DFT results

Q: What does optB88-vdW//rev-vdW-DF2 give for Mo(N(CH3)2)4 adsorbed on Mo(110) precovered with 5.7 CH3 per nm² (1.75 nm² surface supercell) (remark: the same calculation in rev-vdW-DF2 missed its lab check on clean surfaces; an adsorbed state may be short-lived)?
A: The adsorption energy difference from the bare surface (positive if weaker) is 3.08 eV.

Q: What does rev-vdW-DF2 give for HI* on Rh(111) with C5H5 preadsorbed at 1.9 nm⁻² (1.57 nm² surface supercell) (remark: this method missed its lab check on clean surfaces; an adsorbed state may be short-lived; the clean surface was searched harder than the layer; the clean surface's cell may differ in width)?
A: The adsorption energy difference from the bare surface (positive if weaker) is 0.13 eV.

Task: estimate the r2SCAN+rVV10//rev-vdW-DF2 result for CH3CH2I/Ru(0001) precovered with tmm at a density of 2.9 nm⁻² (1.02 nm² cell, tmm: trimethylenemethane) (remark: the same calculation in rev-vdW-DF2 missed its lab check on clean surfaces; it binds differently on the clean surface).
Answer: adsorption energy difference from the bare surface (positive if weaker) 1.24 eV

Task: estimate the rev-vdW-DF2 result for MoO2Cl2 adsorbed on Si-terminated Mo3Si(110) precovered with 14.8 H per nm² (1.35 nm² cell) (remark: this method missed its lab check on clean surfaces; the layer rearranges into a higher form than its reference, and a lower one may exist; an adsorbed state may be short-lived; it may split as it lands).
Answer: adsorption energy difference from the bare surface (positive if weaker) 0.60 eV